Relaxed structures from a DFT study of interstitial He at the Si core of the Lomer edge dislocation in SiC (F-43m)

They can include metastable forms and reference structures, such as a clean host or a free molecule. Learned potentials proposed many of the starting structures, and made any amorphous part.

The defect in the dipole's cell (C280HeSi280), relaxed in r2SCAN:
561
Lattice="15.3561 -15.482 -1.5404 15.3562 15.482 1.5401 0 0 12.3218" pbc="T T T"
Si 15.311 -13.82 0
C 13.913 -12.653 0
C 16.963 -12.725 0
Si 15.744 -9.397 0
Si 18.821 -9.44 0.001
Si 12.736 -9.32 0
Si 9.728 -9.208 0
C 14.275 -8.265 0
C 17.309 -8.303 0.001
C 20.423 -8.345 0.002
C 8.187 -8.196 0
C 11.269 -8.208 0
Si 6.649 -5.161 0
Si 9.726 -5.163 0
Si 12.737 -5.075 0
Si 15.733 -4.992 0
Si 18.82 -4.948 0
Si 21.966 -4.878 0.001
Si 25.121 -4.879 0
C 8.188 -4.178 0
C 5.18 -4.056 0
C 11.199 -4.063 0
C 14.167 -3.911 0
C 17.216 -3.861 0
C 20.339 -3.79 0
C 26.748 -3.791 0
C 23.544 -3.692 0
Si 9.345 -1.052 0
Si 7.043 -1.029 0
Si 4.181 -0.671 0
Si 12.216 -0.695 0
Si 1.126 -0.582 0
Si 15.257 -0.587 0
Si 18.359 -0.517 0
Si 28.732 -0.515 0
Si 21.552 -0.365 0
Si 25.538 -0.365 0
C 15.066 -14.906 1.54
Si 14.072 -11.565 1.54
Si 17.12 -11.632 1.54
C 18.754 -10.558 1.541
C 15.662 -10.49 1.54
C 12.676 -10.375 1.54
Si 8.187 -7.184 1.54
Si 11.272 -7.188 1.54
Si 14.287 -7.198 1.541
Si 17.324 -7.193 1.541
Si 20.431 -7.199 1.543
Si 23.541 -7.205 1.542
C 6.64 -6.176 1.54
C 9.734 -6.178 1.54
C 12.778 -6.121 1.541
C 15.787 -6.084 1.541
C 18.865 -6.073 1.541
C 21.986 -6.033 1.541
Si 8.187 -3.176 1.541
Si 5.253 -3.012 1.54
Si 11.129 -3.023 1.542
Si 14.047 -2.829 1.542
Si 17.099 -2.76 1.541
Si 20.258 -2.666 1.541
Si 26.832 -2.666 1.54
Si 23.545 -2.537 1.54
C 9.608 -2.056 1.543
C 6.775 -2.044 1.54
C 3.931 -1.756 1.54
C 12.455 -1.769 1.543
C 15.469 -1.674 1.541
C 18.562 -1.613 1.541
C 28.528 -1.612 1.54
C 21.772 -1.48 1.54
C 25.317 -1.48 1.54
Si 6.232 1.45 1.544
Si 3.043 1.6 1.54
Si 13.341 1.591 1.542
Si 16.423 1.659 1.54
Si 19.441 1.757 1.54
Si 27.648 1.758 1.54
Si 22.255 2.085 1.54
Si 24.832 2.085 1.54
C 11.615 2.646 1.546
C 4.765 2.658 1.541
C 14.77 2.755 1.54
C 17.819 2.829 1.54
C 20.702 3.047 1.54
C 26.385 3.047 1.54
C 23.544 3.322 1.54
Si 6.608 5.96 1.548
Si 9.747 5.951 1.539
Si 12.905 6.045 1.545
Si 15.986 6.086 1.541
Si 18.994 6.163 1.54
Si 22.002 6.274 1.54
C 8.18 7.116 1.542
C 11.299 7.132 1.542
C 14.42 7.18 1.541
C 17.456 7.218 1.541
C 20.461 7.275 1.54
Si 18.998 10.412 1.541
Si 12.912 10.535 1.541
Si 16.001 10.495 1.541
C 14.517 11.623 1.54
C 17.568 11.577 1.54
Si 10.204 1.373 1.582
C 8.099 2.425 1.552
Si 15.313 -13.821 3.081
C 13.915 -12.653 3.081
C 16.967 -12.725 3.081
Si 15.746 -9.398 3.081
Si 18.826 -9.441 3.081
Si 12.737 -9.321 3.08
Si 9.728 -9.208 3.081
C 14.276 -8.266 3.081
C 17.312 -8.304 3.081
C 20.428 -8.349 3.082
C 8.187 -8.196 3.08
C 11.27 -8.209 3.08
Si 6.648 -5.162 3.08
Si 9.725 -5.164 3.081
Si 12.737 -5.076 3.081
Si 15.734 -4.992 3.081
Si 18.82 -4.947 3.081
Si 21.966 -4.878 3.081
Si 25.122 -4.879 3.081
C 8.187 -4.179 3.081
C 5.179 -4.057 3.08
C 11.199 -4.064 3.082
C 14.167 -3.911 3.082
C 17.216 -3.861 3.081
C 20.34 -3.79 3.081
C 26.748 -3.791 3.081
C 23.544 -3.692 3.081
Si 9.341 -1.054 3.086
Si 7.039 -1.035 3.08
Si 4.178 -0.675 3.08
Si 12.216 -0.695 3.088
Si 1.125 -0.582 3.081
Si 15.256 -0.587 3.081
Si 18.358 -0.517 3.081
Si 28.732 -0.515 3.08
Si 21.552 -0.365 3.081
Si 25.538 -0.364 3.081
C 10.504 0.346 3.106
C 5.894 0.379 3.08
C 2.797 0.516 3.081
C 13.585 0.508 3.082
C 16.668 0.574 3.081
C 19.763 0.672 3.081
C 27.326 0.672 3.08
C 22.726 1.068 3.081
C 24.362 1.068 3.081
Si 8.167 3.577 3.081
Si 4.9 3.764 3.081
Si 11.468 3.758 3.082
Si 14.609 3.849 3.081
Si 17.659 3.917 3.08
Si 20.609 4.099 3.081
Si 26.477 4.099 3.08
Si 23.543 4.287 3.08
C 6.585 4.794 3.085
C 9.774 4.779 3.076
C 12.971 4.921 3.08
C 16.068 4.992 3.081
C 19.054 5.107 3.081
C 22.013 5.269 3.08
C 25.073 5.269 3.08
Si 11.296 8.279 3.081
Si 14.407 8.291 3.082
Si 17.445 8.287 3.081
Si 20.459 8.295 3.081
C 9.742 9.447 3.081
C 12.865 9.408 3.081
C 15.945 9.401 3.081
C 18.954 9.365 3.08
Si 14.636 12.724 3.081
Si 17.692 12.663 3.08
C 16.267 13.812 3.081
C 15.066 -14.906 4.621
Si 14.073 -11.565 4.621
Si 17.122 -11.632 4.621
C 18.758 -10.56 4.621
C 15.663 -10.49 4.621
C 12.677 -10.375 4.621
Si 8.186 -7.184 4.621
Si 11.272 -7.189 4.621
Si 14.288 -7.198 4.621
Si 17.325 -7.193 4.621
Si 20.433 -7.201 4.621
Si 23.543 -7.208 4.621
C 6.64 -6.177 4.62
C 9.734 -6.178 4.621
C 12.778 -6.122 4.621
C 15.788 -6.085 4.621
C 18.866 -6.073 4.621
C 21.988 -6.035 4.621
Si 8.186 -3.178 4.622
Si 5.251 -3.015 4.62
Si 11.127 -3.024 4.622
Si 14.046 -2.829 4.623
Si 17.098 -2.76 4.621
Si 20.257 -2.666 4.621
Si 26.832 -2.666 4.621
Si 23.545 -2.537 4.621
C 9.605 -2.058 4.625
C 6.773 -2.047 4.62
C 3.93 -1.758 4.621
C 12.452 -1.769 4.625
C 15.467 -1.674 4.621
C 18.561 -1.612 4.621
C 28.528 -1.611 4.621
C 21.772 -1.48 4.621
C 25.317 -1.48 4.621
Si 6.231 1.434 4.621
Si 10.144 1.432 4.627
Si 3.046 1.598 4.621
Si 13.331 1.594 4.621
Si 16.419 1.66 4.621
Si 19.439 1.757 4.621
Si 27.648 1.758 4.621
Si 22.255 2.085 4.621
Si 24.832 2.085 4.621
C 8.186 2.407 4.622
C 4.778 2.656 4.621
C 11.596 2.652 4.622
C 14.763 2.755 4.621
C 17.816 2.829 4.621
C 20.701 3.047 4.621
C 26.386 3.048 4.621
C 23.543 3.322 4.621
Si 6.617 5.949 4.623
Si 9.751 5.942 4.619
Si 12.903 6.04 4.621
Si 15.984 6.085 4.621
Si 18.994 6.162 4.621
Si 22.002 6.274 4.621
C 8.186 7.111 4.621
C 11.298 7.128 4.62
C 14.418 7.178 4.621
C 17.455 7.218 4.621
C 20.46 7.274 4.621
Si 18.997 10.412 4.62
Si 12.911 10.534 4.621
Si 16.001 10.495 4.621
C 14.517 11.622 4.621
C 17.568 11.577 4.621
Si 15.313 -13.821 6.161
C 13.915 -12.653 6.161
C 16.967 -12.725 6.161
Si 15.746 -9.398 6.161
Si 18.826 -9.441 6.16
Si 12.737 -9.321 6.161
Si 9.728 -9.208 6.161
C 14.276 -8.266 6.161
C 17.312 -8.304 6.161
C 20.428 -8.349 6.159
C 8.187 -8.196 6.161
C 11.27 -8.209 6.161
Si 6.647 -5.163 6.161
Si 9.725 -5.165 6.161
Si 12.737 -5.077 6.161
Si 15.734 -4.993 6.161
Si 18.82 -4.947 6.16
Si 21.966 -4.878 6.16
Si 25.121 -4.879 6.161
C 8.186 -4.181 6.161
C 5.179 -4.057 6.161
C 11.199 -4.065 6.161
C 14.168 -3.913 6.161
C 17.216 -3.861 6.161
C 20.339 -3.79 6.161
C 26.748 -3.791 6.161
C 23.544 -3.692 6.161
Si 7.038 -1.039 6.161
Si 9.338 -1.045 6.161
Si 4.176 -0.677 6.161
Si 12.202 -0.684 6.161
Si 1.125 -0.582 6.161
Si 15.253 -0.586 6.161
Si 18.356 -0.517 6.161
Si 28.732 -0.516 6.161
Si 21.551 -0.365 6.161
Si 25.538 -0.364 6.161
C 5.896 0.376 6.161
C 10.48 0.371 6.161
C 2.798 0.515 6.161
C 13.578 0.511 6.161
C 16.665 0.574 6.161
C 19.762 0.672 6.161
C 27.326 0.673 6.161
C 22.725 1.068 6.161
C 24.362 1.068 6.161
Si 8.188 3.576 6.161
Si 4.906 3.762 6.161
Si 11.467 3.76 6.161
Si 14.608 3.849 6.161
Si 17.658 3.917 6.161
Si 20.609 4.099 6.161
Si 26.478 4.099 6.161
Si 23.543 4.287 6.161
C 6.595 4.784 6.161
C 9.778 4.782 6.161
C 12.971 4.92 6.161
C 16.067 4.992 6.161
C 19.054 5.107 6.161
C 22.013 5.269 6.161
C 25.073 5.269 6.161
Si 11.295 8.277 6.161
Si 14.406 8.29 6.161
Si 17.444 8.287 6.161
Si 20.458 8.295 6.161
C 9.743 9.447 6.161
C 12.864 9.407 6.161
C 15.944 9.4 6.161
C 18.954 9.365 6.161
Si 14.636 12.724 6.161
Si 17.691 12.662 6.161
C 16.267 13.812 6.161
C 15.066 -14.906 7.701
Si 14.072 -11.565 7.701
Si 17.12 -11.632 7.701
C 18.754 -10.558 7.7
C 15.662 -10.49 7.701
C 12.676 -10.375 7.701
Si 8.186 -7.184 7.701
Si 11.272 -7.189 7.701
Si 14.287 -7.198 7.701
Si 17.324 -7.193 7.701
Si 20.431 -7.199 7.699
Si 23.541 -7.205 7.7
C 6.64 -6.177 7.702
C 9.734 -6.178 7.701
C 12.778 -6.122 7.701
C 15.788 -6.084 7.701
C 18.865 -6.073 7.7
C 21.986 -6.033 7.7
Si 8.186 -3.178 7.7
Si 5.251 -3.015 7.702
Si 11.127 -3.024 7.699
Si 14.047 -2.829 7.699
Si 17.098 -2.761 7.701
Si 20.257 -2.666 7.701
Si 26.832 -2.666 7.701
Si 23.544 -2.537 7.701
C 9.606 -2.058 7.697
C 6.773 -2.047 7.702
C 3.93 -1.758 7.702
C 12.452 -1.77 7.697
C 15.468 -1.674 7.701
C 18.561 -1.613 7.701
C 28.528 -1.611 7.701
C 21.772 -1.48 7.701
C 25.317 -1.48 7.701
Si 6.231 1.434 7.701
Si 10.144 1.431 7.694
Si 3.046 1.598 7.702
Si 13.331 1.594 7.701
Si 16.419 1.66 7.701
Si 19.439 1.757 7.701
Si 27.648 1.758 7.701
Si 22.255 2.085 7.701
Si 24.832 2.085 7.701
C 8.186 2.407 7.701
C 4.777 2.656 7.701
C 11.596 2.652 7.7
C 14.763 2.755 7.701
C 17.816 2.829 7.701
C 20.701 3.047 7.701
C 26.386 3.048 7.701
C 23.543 3.322 7.701
Si 6.617 5.949 7.699
Si 9.751 5.942 7.704
Si 12.903 6.04 7.701
Si 15.984 6.085 7.701
Si 18.994 6.162 7.701
Si 22.002 6.274 7.701
C 8.186 7.111 7.701
C 11.298 7.128 7.702
C 14.418 7.178 7.701
C 17.455 7.218 7.701
C 20.46 7.274 7.701
Si 18.997 10.412 7.701
Si 12.911 10.534 7.701
Si 16 10.494 7.701
C 14.517 11.622 7.701
C 17.567 11.577 7.701
Si 15.311 -13.82 9.241
C 13.913 -12.653 9.241
C 16.963 -12.725 9.241
Si 15.744 -9.398 9.241
Si 18.821 -9.44 9.24
Si 12.736 -9.32 9.241
Si 9.728 -9.208 9.242
C 14.275 -8.266 9.241
C 17.309 -8.303 9.241
C 20.423 -8.345 9.239
C 8.187 -8.196 9.242
C 11.269 -8.208 9.242
Si 6.648 -5.162 9.242
Si 9.725 -5.164 9.241
Si 12.737 -5.076 9.241
Si 15.733 -4.992 9.241
Si 18.82 -4.948 9.241
Si 21.965 -4.878 9.241
Si 25.121 -4.879 9.241
C 8.187 -4.179 9.241
C 5.179 -4.057 9.242
C 11.199 -4.064 9.24
C 14.167 -3.912 9.24
C 17.216 -3.861 9.241
C 20.339 -3.79 9.241
C 26.748 -3.791 9.241
C 23.544 -3.692 9.241
Si 9.341 -1.054 9.236
Si 7.039 -1.035 9.242
Si 4.178 -0.675 9.242
Si 12.216 -0.695 9.234
Si 1.125 -0.582 9.242
Si 15.257 -0.588 9.241
Si 18.358 -0.517 9.241
Si 28.732 -0.515 9.241
Si 21.552 -0.365 9.241
Si 25.538 -0.364 9.241
C 10.504 0.345 9.215
C 5.894 0.379 9.242
C 2.797 0.515 9.242
C 13.585 0.508 9.24
C 16.668 0.574 9.241
C 19.763 0.672 9.241
C 27.326 0.672 9.241
C 22.726 1.068 9.241
C 24.362 1.068 9.241
Si 8.166 3.577 9.242
Si 4.9 3.764 9.242
Si 11.468 3.758 9.241
Si 14.61 3.849 9.242
Si 17.659 3.917 9.242
Si 20.609 4.099 9.242
Si 26.477 4.099 9.241
Si 23.543 4.287 9.241
C 6.585 4.793 9.237
C 9.774 4.778 9.246
C 12.971 4.921 9.242
C 16.068 4.992 9.241
C 19.054 5.107 9.242
C 22.013 5.269 9.242
C 25.073 5.269 9.241
Si 11.296 8.279 9.241
Si 14.407 8.291 9.24
Si 17.445 8.287 9.241
Si 20.458 8.295 9.242
C 9.742 9.447 9.241
C 12.865 9.408 9.241
C 15.944 9.401 9.241
C 18.954 9.365 9.242
Si 14.636 12.724 9.241
Si 17.691 12.661 9.242
C 16.267 13.812 9.241
Si 10.205 1.372 10.739
C 15.065 -14.906 10.782
Si 14.07 -11.565 10.782
Si 17.115 -11.632 10.782
C 18.746 -10.556 10.782
C 15.658 -10.489 10.782
C 12.675 -10.375 10.782
Si 8.187 -7.184 10.782
Si 11.272 -7.188 10.782
Si 14.287 -7.198 10.782
Si 17.323 -7.193 10.782
Si 20.43 -7.199 10.782
Si 23.54 -7.205 10.782
C 6.64 -6.176 10.782
C 9.734 -6.177 10.782
C 12.778 -6.121 10.782
C 15.787 -6.084 10.782
C 18.864 -6.073 10.782
C 21.986 -6.033 10.782
Si 8.187 -3.176 10.781
Si 5.253 -3.012 10.782
Si 11.129 -3.023 10.78
Si 14.047 -2.829 10.781
Si 17.099 -2.761 10.782
Si 20.257 -2.667 10.782
Si 26.832 -2.666 10.782
Si 23.544 -2.537 10.782
C 9.608 -2.056 10.779
C 6.775 -2.045 10.783
C 3.931 -1.756 10.782
C 12.455 -1.77 10.779
C 15.469 -1.675 10.781
C 18.562 -1.613 10.782
C 28.528 -1.612 10.782
C 21.772 -1.48 10.782
C 25.317 -1.48 10.782
Si 6.231 1.45 10.779
Si 3.043 1.6 10.782
Si 13.341 1.592 10.78
Si 16.424 1.659 10.782
Si 19.441 1.757 10.782
Si 27.648 1.758 10.782
Si 22.255 2.085 10.782
Si 24.832 2.085 10.782
C 8.099 2.424 10.771
C 11.615 2.645 10.776
C 4.765 2.658 10.782
C 14.771 2.755 10.782
C 17.819 2.829 10.782
C 20.702 3.048 10.782
C 26.385 3.047 10.782
C 23.544 3.322 10.782
Si 6.608 5.959 10.775
Si 9.747 5.951 10.784
Si 12.905 6.045 10.778
Si 15.986 6.086 10.781
Si 18.994 6.163 10.782
Si 22.002 6.274 10.782
C 8.181 7.116 10.78
C 11.299 7.132 10.781
C 14.42 7.18 10.781
C 17.456 7.218 10.782
C 20.461 7.274 10.782
Si 18.997 10.412 10.782
Si 12.911 10.534 10.782
Si 16.001 10.495 10.782
C 14.517 11.623 10.782
C 17.568 11.577 10.782
C 10.512 0.344 12.322
C 5.897 0.385 12.322
C 2.797 0.516 12.322
C 13.587 0.507 12.322
C 16.67 0.573 12.322
C 19.764 0.672 12.322
C 27.326 0.672 12.322
C 22.726 1.068 12.322
C 24.362 1.068 12.322
He 9.818 2.55 12.32
Si 8.092 3.617 12.323
Si 4.883 3.764 12.322
Si 11.501 3.783 12.322
Si 14.619 3.848 12.322
Si 17.661 3.917 12.322
Si 20.61 4.099 12.322
Si 26.477 4.099 12.322
Si 23.543 4.287 12.322
C 6.555 4.811 12.322
C 9.765 4.807 12.322
C 12.987 4.93 12.322
C 16.072 4.993 12.322
C 19.056 5.108 12.322
C 22.014 5.269 12.322
C 25.073 5.269 12.322
Si 11.296 8.28 12.322
Si 14.407 8.291 12.322
Si 17.445 8.287 12.322
Si 20.459 8.295 12.322
C 9.742 9.447 12.322
C 12.865 9.408 12.322
C 15.945 9.401 12.322
C 18.954 9.365 12.322
Si 14.636 12.724 12.322
Si 17.692 12.663 12.322
C 16.267 13.812 12.322
